crystal & case & theory & remark & solute segregation energy to the lowest-energy site from a substitutional site in bulk Ru (negative if bound) [eV] \\
\hline
Si segregant at the Ti-terminated Ru(0001)/TiN(111) coincidence interface & one solute atom per 1.01 nm², with TiN strained 0.3% and 0.3% to fit a 16:13 surface-cell match at 13.9° rotation & RPBE & not checked against measurements; an idealized interface, with no sites tried inside the TiN & -0.59 \\
S at the Σ7 (21-30)[0001] symmetric tilt grain boundary in hcp Ru & one solute atom per 0.61 nm² & DFT (r2SCAN) & this method missed its lab check & -2.45 \\
aluminum segregated at the Ru(0001)∥Ta-terminated WC-type TaN(0001) coincidence interface & one solute atom per 1.01 nm², with TaN strained 2.2% and 2.2% to fit a 16:13 surface-cell match at 13.9° rotation & DFT (PBEsol) & not checked against measurements; an idealized interface, with no sites tried inside the TaN & -0.31 \\
P-segregated Ru(0001)/3C-SiC(111) coincidence interface, Si-terminated & one solute atom per 0.76 nm², with SiC strained 1.4% and 1.4% to fit a 4:3 surface-cell match at 30° rotation & RPBE & not checked against measurements; an idealized interface, with no sites tried inside the SiC & -0.94 \\